Simulation summary

Formula & Symmetry & System & Theory & Remark & Ionization energy [eV] \\
\hline
sodium hexafluoroscandate (Na$_3$ScF$_6$) & #14 & (001) surface plane, slab thickness = 4.1 Å & HISS & - & 9.6 \\
MgBi$_2$Te$_4$ & #166 & sheet, layer count 1 & r²SCAN+D3(BJ) & - & 5.4 \\
ZrTi$_2$Sn$_2$S$_{10}$ & #12 & sheet, 2-layer & rVV10 & - & 6.6 \\
SrAuAs & #187 & (11-20) surface plane, slab thickness = 4.4 Å & r2SCAN & - & 3.1 \\
HfSTe & #156 & sheet, layer count 1 & HSE06+D3(BJ) & doubtful & 4.9 \\
IrBiTe & #198 & (001) surface plane, slab thickness = 16.3 Å & HSE12 & - & 5.1 \\
ordered Cd$_{0.8}$Zn$_{0.2}$S & - & (010) film, around 10 Å thick, {110} surface in the parent cubic setting, substitutional Se on the outermost S sites & TASK & - & 5.9 \\
BaAu$_3$Bi$_3$ & #176 & (0001) surface plane, slab thickness = 7.2 Å & WC & - & 3.6 \\
K$_2$NaNbO$_4$ & #82 & (100) surface plane, slab thickness = 8.6 Å & PBEsol & - & 4.5 \\
MgZnSi2O6 & C2/c & (110) surface, 12.9 Å film & PBEsol & - & 7.0 \\
LaYO4 & Cm & (010) surface, 5.9 Å film & r²SCAN+D3(BJ) & - & 3.9 \\
Tl$_2$Pb$_2$Se$_3$ & #12 & (110) surface plane, slab thickness = 12.4 Å & HISS & - & 5.0 \\
ordered In$_{0.5}$Al$_{0.5}$P & #122 & (110) surface plane, slab thickness = 8.0 Å & PBEsol & - & 5.6 \\
Sc$_5$GaN$_6$ & #12 & (010) surface plane, slab thickness = 9.4 Å & PBEsol & - & 3.6 \\
Na2TiO3 & C2/c & (001) surface, 7.5 Å film & HSE06 & - & 6.0 \\
wolframite-type magnesium molybdate & - & (001) surface plane, slab thickness = 9.8 Å & PBEsol & - & 7.9 \\